DFT-r2SCAN run on hexagonal Sc2CrCo3 (P63/mmc) finished: volume = 14 Å^3/atom
r2SCAN+rVV10 run on BaInP (P3m1) finished: volume = 31 Å^3/atom